Computed values

HISS predicts that an O vacancy near the interface of orthorhombic HfO<sub>2</sub>(100) on amorphous SiO<sub>2</sub> (4.4 Å deep in the a-SiO<sub>2</sub> layer measured from interface 1, bonded to 2 Si) (remark: one site in one model; a metastable level in HSE06; not converged with the cell's size; the same calculation in HSE06 missed its lab check) has a thermodynamic transition level (+2/+1) with respect to the valence band maximum of orthorhombic HfO<sub>2</sub> of 4.93 eV.
DFT-HSE06 predicts that an O vacancy near the interface of orthorhombic HfO<sub>2</sub>(100) on amorphous Al<sub>2</sub>O<sub>3</sub> (o-HfO<sub>2</sub>, d = 4.6 Å from interface 2, 3 Hf neighbours) (remark: one site in one model; a metastable level; this method missed its lab check) has a thermodynamic transition level (0/-1) with respect to the valence band maximum of orthorhombic HfO<sub>2</sub> of 5.47 eV, a depth of the (0/-1) trap level below the conduction band edge of orthorhombic HfO<sub>2</sub> of 0.56 eV, an ε(0/-1) − E<sub>VBM</sub>, a-Al<sub>2</sub>O<sub>3</sub> of 4.92 eV, a trap depth below the conduction band of amorphous Al<sub>2</sub>O<sub>3</sub>, 0/-1 transition of 0.52 eV, a thermodynamic transition level (-1/-2) with respect to the valence band maximum of orthorhombic HfO<sub>2</sub> of 5.14 eV and a depth of the (-1/-2) trap level below the conduction band edge of orthorhombic HfO<sub>2</sub> of 0.89 eV.